PBEsol ΔSCF on r²SCAN+rVV10 geometries run on α-cristobalite SiO2(101) slab with 4.9 Si-bound CH3 per nm² of surface, N atom (in C2H6N; bonded to 2 C, and to Si of the surface) of reacted Sn(NMe2)4 (split into C7H21N3Sn (with CH3 from the slab, with no bond to the surface) and C2H6N (on Si)), θ = 0.61 nm⁻² (remark: its lab check passed, but had no case like this; other products may be lower) finished: N 1s BE (vs. E_vac of the adsorbate-free surface, one-point calibration to experiment) = 403.22 eV
r²SCAN ΔSCF on r²SCAN+rVV10 geometries run on β-Si3N4 (0001) facet functionalized with NH2 at 6.0/nm² and NH at 6.0/nm², surface N atom (bonded to H and Si, and to C of the adsorbate; accepting an H bond from N, donating an H bond to N; level with the adsorbate-free surface's top heavy atom) beside reacted CH2 (turned into CH3 (with H from the slab, on N)), θ = 0.67 nm⁻² (remark: its lab check passed, but had no case like this; other products may be lower) finished: N 1s BE (vs. E_vac of the adsorbate-free surface, one-point calibration to experiment) = 401.88 eV, N 1s binding energy shift relative to the substrate peak = 1.46 eV, ΔBE_initial(N 1s) vs. substrate peak = 0.72 eV, core-hole screening contribution to the N 1s BE shift relative to the substrate signal = 0.74 eV